[r²SCAN] interstitial H near the interface of SiO2 on Si(001), 0.6 Å into the amorphous SiO2 from interface 1, bonded to 2 Si at charge +1, bonded to 1 Si at charge -1, Fermi level at the VBM of Si, against H2 molecules (remark: one site in one model; its rebonding leaves an atom further out short of a bond; not checked against measurements): formation energy (charge 0) = 1.20 eV
[LAK on r2SCAN geometries] amorphous GaZnO_x (Ga/Zn = 1/2), Ga atom (bonded to 4 O; 3.10 Å from the defect) at an O vacancy (charge +2; the missing O was bonded to 1 Ga and 2 Zn; nearest metals Zn at 1.8 Å, Ga at 1.9 Å, Zn at 2.2 Å, Ga at 3.1 Å and Zn at 3.4 Å) (remark: such values missed their lab check; a learned potential made the glass; includes a lasting rearrangement of the glass; the sign means little, as η is near 1): quadrupole coupling C_Q of ⁷¹Ga = 15.3 MHz
[r2SCAN+rVV10 on r2SCAN geometries] Ir interstitial in a-Y2Si2O7, for q = 0, averaged over cells with only the lowest-energy site of each counted (remark: not checked against measurements; a learned potential made the glass; the glass settled further in some cells): solution energy (against bulk Ir) = 3.89 eV, solution energy (against a free Ir atom) = -3.68 eV
[ωB97M-V//ωB97X-D3(BJ)] gas-phase ligand exchange via proton transfer RuF5 + (CH3)3CNH2 → Ru((CH3)3CNH)F4 + HF (remark: this method missed its lab check on activation energies): activation enthalpy at 298 K (from separated reactants, quartet path) = -98.8 kJ/mol
[RPBE] H diffusion along the coincidence interface of Cu(111) with Ta-terminated trigonal Ta2N(0001), commensurate 13:9 interface supercell, rotated 13.9°, Ta2N strained -1.2%/-1.2% (remark: the same calculation in r2SCAN missed its lab check; an idealized interface): segregation energy from its most stable site in bulk Cu (negative if bound) = -0.55 eV
[LC-ωPBE] SiO2 on biaxially strained Si0.5Ge0.5(001) (in-plane lattice constant of Si), Si dangling bond (backed by two Si and one Ge, a centre of the Pb family) near the interface, 0.9 Å into the Si0.5Ge0.5 from interface 1, total charge 0, reaction: Si• + NH3 → Si-NH2 + H (remark: one path at one site in one model; the bonds that change differ from those named; the released atom ends up bonded, not free; may include a change elsewhere in the stack; the products have a lower arrangement; not checked against measurements): energy of the final state relative to the neutral dangling bond alone and NH3 in the gas = 0.09 eV
[RPBE at r2SCAN's lattice] wurtzite AlN, interstitial N adjacent to a Zr atom occupying an Al lattice site (N_i–Zr_Al), charge +1, C1 but nearly Cs symmetry, local vibrational mode: the only one, mainly a stretch of N-N (remark: the structure changed as it relaxed): harmonic wavenumber = 1262 cm-1
[HISS] O2 molecule at an interstitial site in amorphous InGaZnO with an In:Ga:Zn ratio of 1:4:1 (remark: a learned potential made the glass; not checked against measurements, and a related check on crystals missed): standard deviation over sites beside voids of the effective correlation energy U = 0.49 eV
[r²SCAN] ordered Ga0.25Al0.75P [P-43m], C atom occupying a Ga lattice site (CGa), ordered alloy: unpaired electrons (charge +1) = 0.0, unpaired electrons (charge 0) = 1, unpaired electrons (charge -1) = 0.0, local moment on the C atom (charge 0, in its PAW sphere) = 0.12 μB
[LAK on r2SCAN geometries] amorphous In-Ga-Zn oxide (In:Ga:Zn = 1:1:2), O atom (bonded to 4 Zn; 3.81 Å from the defect) at an O vacancy with one H 2.2 Å away (charge -1; as H on metal; the missing O was bonded to 2 Ga and 1 Zn; the metals nearest to the vacant site are Ga at 1.6 Å, Zn at 1.7 Å, Ga at 2.7 Å, Zn at 3.1 Å and Zn at 3.2 Å) (remark: such values missed their lab check; a learned potential made the glass; metals trap two of the electrons, and in HSE06 such forms are almost never as stable as charge +1; includes a lasting rearrangement of the glass): quadrupole coupling C_Q of ¹⁷O = -2.15 MHz
[RPBE] Cr at the Cu/TiN coincidence phase boundary with (111) planes facing each other and N-terminated TiN, area per solute 0.66 nm², supercell with 4:3 surface cells, rotation angle 30°, in-plane strains in TiN of -2.4% and -2.4% (remark: the same calculation in r2SCAN missed its lab check; an idealized interface, with no sites tried inside the TiN; the two sides sheared, so it depends on the coverage): Rice-Wang change in the work of separation per solute atom (negative if embrittling) (solute on the Cu fracture surface) = 1.38 eV
[r²SCAN] ZrN [Fm-3m], one S atom captured by the N monovacancy, S at a site neighboring 6 Zr: vibrational energy ħω of S in the fixed host (lowest of three modes) = 52 meV, vibrational energy ħω of S in the fixed host (middle of three modes) = 52 meV, vibrational energy ħω of S in the fixed host (highest of three modes) = 52 meV
[transition-state theory on PBEsol with r2SCAN+rVV10's prefactor] a single Pd adatom at a close-packed step of Ag(100) (remark: the same calculation in r2SCAN+rVV10 missed its lab check on barriers): rate per path of hopping on the terrace (25 °C) = 0.0059 s⁻¹, rate per path of hopping on the terrace (100 °C) = 5.3 s⁻¹, rate per path of hopping on the terrace (250 °C) = 12000 s⁻¹, rate per path of hopping on the terrace (400 °C) = 910000 s⁻¹
[HSE] rutile GeO2 [P42/mnm], Cu atom occupying a Ge lattice site (CuGe), total magnetic moment 3 μB for q = 0 and 2 μB for q = -1 (remark: such barriers missed their lab check, and real ones can be far lower): classical capture barrier from the configuration-coordinate curves (electron capture at charge 0) = 1.35 eV
[HSE06 ΔSCF on r2SCAN+rVV10 geometries] non-crystalline Ta2O5 carrying 4.7 OH per nm² of surface, O atom (in C6H15O3Ti; bonded to H and Ti; accepting an H bond from O, donating an H bond to O) of the adsorbed product of the step O-Ti(OiPr)3* + H2O → O-Ti(OH)(OiPr)2* + iPrOH (earlier: Ti(OiPr)4 binds at O-H and loses OiPr as iPrOH), at a coverage of 0.79/nm² (remark: not checked against measurements; one small patch, and a learned potential made the glass; the surface is metastable, as it has a lower form; the product may have lower forms): core-level O 1s binding-energy shift (relative to O bonded to 2 H in gaseous H2O) = -4.51 eV
[HSE] θ-Al2O3 [C2/m], Si on Al's site, charge 0, spin 1/2, on the Al site with 4 O at a mean 1.77 Å, about C1 symmetry, nucleus: Si with 4 O at 1.69 to 1.75 Å, part of the defect and with the most spin (remark: this charge is never the stable one; the isotropic part lacks core polarization): principal ²⁹Si hyperfine value (smallest in size) = -596 MHz, principal ²⁹Si hyperfine value (middle in size) = -596 MHz, principal ²⁹Si hyperfine value (largest in size) = -703 MHz
[PBEsol ΔSCF on r2SCAN+rVV10 geometries] TiN(111), with a full layer of NH in the places of the next N, C atom (bonded to 2 C and O) of intact adsorbed hexafluoroacetylacetone (enol), coverage 1.08 per nm² (remark: not checked against measurements; an idealized termination; a bond of the surface opens): core-level C 1s binding-energy shift (relative to C bonded to O and 2 C in gaseous Hhfac, 1.23, 1.43 and 1.54 Å from its heavy neighbours, after adding the adsorbate-free surface's work function) = -5.59 eV
[optB86b-vdW] a parallel bilayer of MgCl2 on PtS2 in AbC BcA stacking, sites lettered from the bottom, anions in capitals, strained to a common lattice (remark: not checked against measurements): valence band maximum relative to the vacuum above = -6.363 eV, conduction band minimum relative to the vacuum above = -4.627 eV
[r²SCAN] ZnO (P63mc) with Mn on 2.78% of the Zn sites (1.2×10²¹ cm⁻³), periodic array of neutral dopants, at the undoped r2SCAN lattice, no spin-orbit coupling (remark: not checked against measurements): computed mean energy of the lowest majority-spin impurity band in the gap (above the valence band edge) = 0.10 eV, computed bottom of the lowest majority-spin impurity band in the gap (above the valence band edge) = 0.07 eV, computed top of the lowest majority-spin impurity band in the gap (above the valence band edge) = 0.15 eV, filling of the lowest majority-spin impurity band in the gap = 100 %, share on Mn of the lowest majority-spin impurity band in the gap = 65 %, share on Mn's neighbors of the lowest majority-spin impurity band in the gap = 16 %
[detailed balance with unit sticking on r2SCAN+rVV10//rev-vdW-DF2] SiH2I2 adsorbed on Sc/Si-terminated ScSi(010) (axes c < a < b) (remark: the same calculation in rev-vdW-DF2 missed its lab check on binding energies; an adsorbate has partly split; some starts fell apart, so it may be short-lived): log10 of the desorption rate constant in s⁻¹ (200 °C) = -18.2, log10 of the desorption rate constant in s⁻¹ (300 °C) = -12.2, log10 of the desorption rate constant in s⁻¹ (400 °C) = -8.0
[HISS] 4H-SiC, vacancy on the Si sublattice adjacent to a Mg atom occupying a Si lattice site (VSi–MgSi), both defects at cubic (k) sites of the Si sublattice, net magnetic moment 0 μB at q = 0 and 1 μB at q = -1, not the lowest-energy form but a metastable one at q = 0 (remark: the same atoms are lower as another defect; may be a broken-symmetry spin state; such barriers missed their lab check, and real ones can be far lower): Marcus capture barrier (hole capture at charge -1) = 0.09 eV
[LAK on r2SCAN geometries] amorphous InZnO_x (In/Zn = 1/1), Zn atom (bonded to 4 O; 2.48 Å from the defect) at interstitial H (charge -1; as a hydroxyl; nearest metals Zn at 2.5 Å, Zn at 2.6 Å, Zn at 2.7 Å, In at 2.9 Å and Zn at 3.2 Å) (remark: such values missed their lab check; a learned potential made the glass; it may ionize in a larger cell; metals trap two of the electrons, and in HSE06 such forms are almost never as stable as charge +1): quadrupole coupling C_Q of ⁶⁷Zn = -26.0 MHz
[GGA-PBEsol] bare wurtzite ZnO(10-10), band of the Mo-O stretch of O bonded to Mo and Zn (one mode per cell) at the reacting site after the step MoO2Cl2 → MoO2Cl* + Cl*, cell area 1.3 nm² (remark: not checked against measurements; the product may have lower forms): infrared intensity (per cell, field normal to the surface) = 1.3 km/mol
[binary-encounter-Bethe (BEB) theory on G0W0 levels//ωB97X-D3(BJ)] gaseous CHF2Br, name: bromodifluoromethane (remark: not checked against measurements): total electron-impact ionization cross section at 12 eV = 0.107 Å², total electron-impact ionization cross section at 15 eV = 0.888 Å², total electron-impact ionization cross section at 20 eV = 2.37 Å², total electron-impact ionization cross section at 30 eV = 4.91 Å², total electron-impact ionization cross section at 50 eV = 7.27 Å², total electron-impact ionization cross section at 70 eV = 7.99 Å²
[harmonic transition-state theory on rev-vdW-DF2] the reaction AlCl3* → AlCl2* + Cl* on Al/Rh-terminated RhAl(110) precovered with 5.9 Cl per nm², 1.01 nm² cell (remark: this method missed its lab check on clean surfaces' barriers; the saddle has no imaginary mode on a rigid slab; the layer rearranges into a higher form than its reference, and a lower one may exist; any barrier to entering the layer is left out; may be too fast, as any rise to the separated fragments isn't counted): log10 of the reaction probability per collision from the gas (300 °C, if the layer doesn't block it) = -0.2
[HSE] interfacial N dangling bond backed by two Ga and one Al, with F added, in Si3N4 on the polar faces of Al0.25Ga0.75N, 1.1 Å deep in Al0.25Ga0.75N, interface 2, N-face (000-1) Al0.25Ga0.75N/Si3N4 (remark: one site in one model; the site was built around H, so may be tight; a lower structure may be missing; a nearby site is lower; a lower state of another sort isn't counted; not checked against measurements): binding energy (positive if bound) relative to interstitial F 6.0 Å into the Al0.25Ga0.75N (Fermi level at the VBM of Al0.25Ga0.75N) = 3.30 eV
[r2SCAN ΔSCF on r2SCAN+rVV10 geometries] clean Ru(0001), C atom (bonded to N and 3 C; C-N 1.50 Å, C-C 1.52 to 1.53 Å) of intact adsorbed Mo(NtBu)2(NMe2)2, at a coverage of 0.63/nm² (remark: not checked against measurements; partly dissociated, with a bond stretched by over 18%): core-level C 1s binding-energy shift (relative to C bonded to N and 3 C in gaseous Mo(NtBu)2(NMe2)2, after adding the adsorbate-free surface's work function) = -0.33 eV, initial-state part of the C 1s shift (relative to C bonded to N and 3 C in gaseous Mo(NtBu)2(NMe2)2, after adding the adsorbate-free surface's work function) = 1.54 eV, final-state (screening) part of the C 1s shift (relative to C bonded to N and 3 C in gaseous Mo(NtBu)2(NMe2)2, after adding the adsorbate-free surface's work function) = -1.87 eV
[r²SCAN] ZrC [Fm-3m], vacancy-mediated Ir diffusion, substitutional on the C site, paired with V_C (remark: not checked against measurements; activation energies built on it missed their lab check): migration barrier (in all three dimensions) = 2.80 eV, top of the highest hop in which the guest moves (above the lowest guest-vacancy pair) = 1.10 eV
[ωB97X-D3(BJ)] the gas-phase protolysis SiHCl2F + HF → SiCl2F2 + H2: activation entropy at 298 K and 1 bar (from separated reactants, singlet path) = -145.2 J/(mol K), zero-point contribution to the activation enthalpy (from separated reactants, singlet path) = -1.3 kJ/mol
[r2SCAN+rVV10] Rh(111) surface carrying 12.1 adsorbed bromine atoms per nm², with no termination before adsorption, 0.75 nm² surface cell (remark: a rebuilt layer, which a real surface needn't reach; r2SCAN+rVV10's magnetism here may be an artefact): mean Bader charge (added Br bonded to 2 Rh, with at least one of those over 0.6 Å above it) = -0.21 e, mean Br-Rh bond length (added Br bonded to 2 Rh, with at least one of those over 0.6 Å above it) = 2.440 Å
[HSE] interstitial O in amorphous In-Ga oxide (In:Ga = 3:1), at a site where it rests at charge 0 as a peroxide ion, with O bonded to In at 2.11 Å, In at 2.13 Å, and O bonded to In at 2.12 Å, Ga at 2.14 Å (remark: a learned potential made the glass; not checked against measurements, and a related check on crystals missed; the RPA puts such levels lower in energy; one site in one model; includes a lasting rearrangement of the glass): transition level below conduction band (0/-2) = 0.82 eV
[RPBE + harmonic transition-state theory on rescaled r2SCAN geometries and vibrations] Ti5Si3 [P63/mcm], Ar_i migration, in the (001) plane, where transport is slowest (remark: not checked against measurements; one saddle of the network is mostly a move of host atoms, with an assumed prefactor): log10 of the diffusivity in m²/s (100 °C) = -79.1, log10 of the diffusivity in m²/s (400 °C) = -46.2, log10 of the diffusivity in m²/s (800 °C) = -31.0, activation energy of diffusion (Arrhenius slope at 400 °C) = 5.45 eV, log10 of the diffusion prefactor D0 in m²/s (400 °C) = -5.4